Formula & Space group & Case & Theory & Remark & Result \\
\hline
tetragonal GePb₂C₂Sn & I-4m2 & - & PET-OMat-S (machine-learned potential) & without LO-TO splitting & ω_max(Γ) 538 cm-1 \\
tetragonal SnZn₂SiN₄ & I-4 & - & DFT (PBEsol) & - & hole effective mass mh* harmonically averaged over directions 1.157 m_e; shear modulus (VRH average) 87.38 GPa; E_VRH 224.9 GPa; C11 244.6 GPa; C12 134.9 GPa \\
cubic In₂MgBa & Fm-3m & - & DFT (PBEsol) & - & lowest ω_opt(Γ) (< 0 if imaginary) 71.49 cm-1 \\
monoclinic NbLuS₄ & P2/c & - & sX-LDA & - & calculated lowest direct bandgap 1.252 eV \\
trigonal Ti₃STe₅ & P3m1 & - & r2SCAN+rVV10 & without LO-TO splitting & ω_max(Γ) 320 cm-1 \\
VZnSe2 & P-4m2 & on the lattice of VMnSe2 & DFT-LDA & - & near-Fermi-level density of states (DOS, window half-width ≈ 0.4 eV) 1.105 states/eV per atom; largest atomic spin magnetic moment 0.000 μ_B \\
trigonal Al₃AsSb₂ & P3m1 & - & DFT (PBEsol) & - & effective mass of electrons 0.10 m_e \\
CaCuIn5 & P4/mmm & - & PET-OMat-S (machine-learned potential) & - & shear modulus (VRH average) 14.49 GPa; E_VRH 38.43 GPa; C11 56.03 GPa; C12 25.18 GPa; C13 27.71 GPa; C33 58.05 GPa \\